{"compound": "wurtzite Zn0.67Mg0.33O with uncompensated vacancies on 6.25% of the O sites", "system": "stress-free, one quasi-random Zn32Mg16O45 cell", "method": "LDA", "remark": "the same calculation in HSE06 missed its lab check", "computed bandgap (counting any defect levels) [eV]": 2.40}
{"compound": "the aqueous cleavage of the Si-N bond of Si(NHSiH3)(NH2)2-NH2 (a cluster model of silicon nitride) by F⁻", "system": "3 further explicit waters, etchant at 1 mol/L, associative path", "method": "LC-ωPBE-D3(BJ)/SMD//B3LYP-D4", "remark": "this method missed its lab check; the change with temperature is unreliable; ωB97M-V's Si-N barriers are far below those from measured etch rates", "log10(k_Eyring/s⁻¹) per bond at 80 °C with 1 mol/L etchant": -0.1}
{"compound": "gaseous HfCl3(NiPr2)⁺", "system": "doublet, cation of: trichloro(diisopropylamido)hafnium", "method": "ωB97X-D3(BJ)", "zero-point vibrational energy [eV]": 5.415}
{"compound": "amorphous InGaZnO4 (cooled at 270 K/ps)", "system": "O atom (neighbours Ga at 1.87 Å (which has 3 O), In at 2.09 Å (5 O), In at 2.13 Å (6 O); 2.33 Å from the defect) at an O vacancy (charge +1; the missing O was bonded to 2 In and 1 Ga; nearest metals Ga at 1.3 Å, In at 2.3 Å, In at 3.0 Å, Zn at 3.1 Å and Zn at 3.6 Å)", "method": "LAK on r2SCAN geometries", "remark": "a learned potential made the glass; it may ionize in a larger cell; this form is never the stable one in HSE06", "s-orbital spin population in the atom's PAW sphere [electrons]": 0.007, "p spin population ρp inside the atom's PAW sphere [electrons]": 0.040}
{"compound": "a free-standing (111) film of 8 cation layers cut from polar orthorhombic (Pca21) Hf0.5Zr0.5O2", "system": "polar axis c, Hf and Zr in alternate planes, with 4 H2O taken up on each face and 1 × (H⁺ taken off on the positive face and H⁺ added on the negative face) per 45 Å² cell", "method": "r2SCAN+rVV10", "remark": "the same calculation in HSE06 missed its lab check; some molecules are loosely bound and turn easily; sensitive to the arrangement of H; the k-mesh can miss a band edge", "depth of the bulk valence band maximum below the vacuum level of the positive polar face [eV]": 6.37, "ionisation energy I from bulk Ev at the surface with negative bound charge [eV]": 5.11}
{"compound": "the aqueous cleavage of the Si-N bond of Si(OH)3-N(SiH3)2 (a cluster model of silicon nitride) by water (helped by H2SO4)", "system": "3 further explicit waters, etchant at 1 mol/L, its parts already together, associative path", "method": "ωB97M-V/SMD//B3LYP-D4", "remark": "this method missed its lab check", "Gibbs energy change ΔG for forming the prereaction complex from the separated reactants at 25 °C [kJ/mol]": 15.1, "first transition-state free energy referenced to the reactants at infinite separation (silicon–oxygen bond formation, 25 °C) [kJ/mol]": 48.3, "Gibbs free energy of the first intermediate (adduct) relative to the separated reactants at 25 °C [kJ/mol]": 36.2, "Gibbs energy ΔG of transition state 2 (transfer of hydrogen) relative to the infinitely separated reactants at 25 °C [kJ/mol]": 48.0, "free energy of intermediate 2 (an adduct) with respect to the isolated reactants at 25 °C [kJ/mol]": 46.7, "relative Gibbs energy of TS3 (Si-N scission, 25 °C, separated reactants = 0) [kJ/mol]": 47.2}
{"compound": "Ru(0001) surface with a monolayer of hydrogen adsorbed at fcc hollow sites", "system": "N atom (in C9H24NO3Si, which has no bond to the surface; bonded to 3 H and C; donating an H bond to O) of reacted (3-aminopropyl)triethoxysilane (turned into C9H24NO3Si (with H from the slab, with no bond to the surface)), coverage 0.63 per nm²", "method": "PBEsol ΔSCF on r2SCAN+rVV10 geometries", "remark": "its lab check passed, but had no case like this; other products may be lower; a charge-transfer final state, so the main line may lie higher", "N 1s binding energy (referenced to the Fermi level, calibrated to one measured line) [eV]": 401.80}
{"compound": "H-decorated asymmetric Σ75 (3 4̄ 0)/(2 1̄1 10) grain boundary (52.2°) in bcc Mo", "system": "lowest arrangement found, 5.37 solute atoms per nm²", "method": "LAK + Landauer transport", "remark": "the same calculation in r2SCAN missed its lab check on pure metals' clean boundaries; a lower structure may exist", "ΔγGB (specific resistance change from the clean GB) [fΩ m²]": 0.079, "RA [fΩ m²]": 1.08, "average probability that an electron coming from the (3 4̄ 0) grain is reflected [%]": 55.4, "average probability that an electron coming from the (2 1̄1 10) grain is reflected [%]": 54.7, "Landauer–Büttiker conductance per unit area [×10¹⁵ S/m²]": 0.5108}
{"compound": "elementary step CHNH₂* + * → CHNH* + H* on Co(0001)", "method": "harmonic transition-state theory on rev-vdW-DF2", "remark": "this method missed its lab check on barriers", "200 °C forward rate constant, log10(k/s⁻¹)": 5.1, "300 °C forward rate constant, log10(k/s⁻¹)": 6.5, "400 °C forward rate constant, log10(k/s⁻¹)": 7.5, "log10 of the reverse rate constant in s⁻¹ at 300 °C, per site at unit coverages": 1.0}
{"compound": "gas-phase ion-pair formation e⁻ + InMeBr2 → InBr2⁻ + CH3⁺ + e⁻", "method": "CCSD(T)//ωB97X-D3(BJ)", "remark": "not checked against measurements", "thermochemical onset at 0 K [eV]": 9.06}
{"compound": "the gas-phase abstraction Al(CH3CH(CH3)O)(CH3)2 + CH3 → Al(CH3CH(CH3)O)(CH2)(CH3) + CH4", "method": "CCSD(T)//ωB97X-D3(BJ)", "H(products) − H(reactants) at 298 K [kJ/mol]": -24.4}
{"compound": "Ga-Zn-O in the amorphous phase (Ga:Zn at. ratio 2:1)", "system": "Ga atom (neighbours O at 1.88, 1.93 and 1.97 Å; H at 1.84 Å; nearest metal Ga at 2.93 Å; 1.84 Å from the defect) with the most spin in its sphere at an O vacancy holding one H (charge 0; as H on metal; the missing O was bonded to 2 Ga and 2 Zn; nearest metals Ga at 1.9 Å, Zn at 2.1 Å, Ga at 2.1 Å, Zn at 3.2 Å and Ga at 3.2 Å)", "method": "HSE06 on r2SCAN geometries", "remark": "a learned potential made the glass; this form is never the stable one in HSE06", "s-orbital spin population in the atom's PAW sphere [electrons]": 0.124, "p spin population ρp inside the atom's PAW sphere [electrons]": 0.107, "d contribution to the atomic spin moment inside the PAW sphere [electrons]": 0.006}
{"compound": "GaP", "system": "O substitutional on P, charge 0, spin 1/2, about C3v symmetry, nucleus: P with 4 Ga at 2.36 Å, 5.95 Å from the atom with the most spin, mean of 3 alike", "method": "HSE06", "remark": "the isotropic part lacks core polarization", "isotropic ³¹P hyperfine coupling constant [MHz]": 51.8, "anisotropic part of the ³¹P hyperfine tensor, (A∥ − a_iso)/2 [MHz]": 4.96}
{"compound": "As2Se3", "space_group": "C2/m", "system": "Zn on As's site, on the 4i site with 6 Se neighbours at a mean 2.68 Å, with the pure elements as reservoirs", "method": "HSE06", "remark": "not checked against measurements", "formation energy with the Fermi level at midgap [eV]": -1.15, "most stable charge state with the Fermi level at midgap [e]": -1, "formation energy (charge -1, Fermi level at VBM) [eV]": -0.64}
{"compound": "aqueous-phase hydrolysis of the Si-N linkage by water in the Si(NH₂)₃-NHCH₃ cluster representing SiCN", "system": "3 further explicit waters, in pure water, associative path", "method": "LC-ωPBE-D3(BJ)/SMD//B3LYP-D4", "remark": "this method missed its lab check; ωB97M-V's Si-N barriers are far below those from measured etch rates", "Gibbs energy of activation at 25 °C taken as the largest increase from the reactants or any preceding minimum [kJ/mol]": 60.6, "log10 k (Eyring, per bond, k in s⁻¹, 25 °C, pure water)": 2.2}
{"compound": "an adlayer of SiH on Co/Si-terminated CoSi(100)", "system": "1.17 nm² cell", "method": "RPBE//rev-vdW-DF2", "remark": "not checked against measurements", "average formation energy per adsorbed species at 0.9 per square nanometre, relative to SiH₄ and H₂ in the gas phase [eV]": -0.12, "average formation energy per adsorbed species at 2.6 per square nanometre, relative to SiH₄ and H₂ in the gas phase [eV]": -0.43, "average formation energy per adsorbed species at 5.1 per square nanometre, relative to SiH₄ and H₂ in the gas phase [eV]": -0.42, "average formation energy per adsorbed species at 7.7 per square nanometre, relative to SiH₄ and H₂ in the gas phase [eV]": -0.38, "average formation energy per adsorbed species at 10.2 per square nanometre, relative to SiH₄ and H₂ in the gas phase [eV]": -0.28, "average formation energy per adsorbed species at 12.8 per square nanometre, relative to SiH₄ and H₂ in the gas phase [eV]": -0.12}